DFT results

According to r2SCAN meta-GGA, a neutral gallium antisite on the yttrium site in trigonal Cu2 Ga1 Mg3 Y3 in P31m (27 atoms/cell) has an average outward movement of the atoms coordinating the defect site of -0.071 Å and a maximum host-atom displacement Δr_max of 0.429 Å.